Simulation summary

1. Ag2AlF5 [Immm]: AM05 (remark: doubtful: it includes the strain energy of another functional's geometry) enthalpy of formation -2.19 eV/atom
2. CdBeZnHgTe$_{4}$ [I$\bar{4}$]: GGA-PBEsol single-crystal elastic constant C33 63.49 GPa, single-crystal elastic constant C44 27.99 GPa, maximum zone-centre phonon frequency ω$_{max}$ of the modelled cell 438.7 cm⁻¹, mixing enthalpy with respect to I$\bar{4}$ CdZn$_{2}$HgTe$_{4}$ and I$\bar{4}$ CdBe$_{2}$HgTe$_{4}$ 1.808 meV atom⁻¹, VRH Poisson's ratio 0.309, polycrystalline longitudinal sound velocity 3.451 km/s
3. BaSr$_{4}$InAl$_{5}$ [P$\bar{6}$m2], $\mathrm{Mg_{Al}}$ (3-fold site), substitution level 1/20: r²SCAN electronic density of states near the Fermi level (within about 0.4 eV) 0.542 states/eV per atom
4. AgZnBi [C2/m], $\mathrm{Sb_{Zn}}$, substitution level 1/8: r²SCAN electronic density of states near the Fermi level (within about 0.4 eV) 0.285 states/eV per atom
5. Sr2Zn6Ga3 [P-62m], (10-10) surface, 20.0 Å film: HSE06 workfunction 3.23 eV
6. TaNbMo2S8 [Pmm2]: HSEsol electronic density of states near the Fermi level (within about 0.4 eV) 0.269 states/eV per atom
7. Al2SeSTe [Cc]: GGA-PBEsol incompressibility 26 GPa
8. TaMoRuCoRh$_{4}$ [Amm2]: HSE06 electronic density of states near the Fermi level (within about 0.4 eV) 0.462 states/eV per atom, mixing enthalpy with respect to Amm2 TaMoRuCo$_{5}$ and Amm2 TaMoRuRh$_{5}$ 18.34 meV atom⁻¹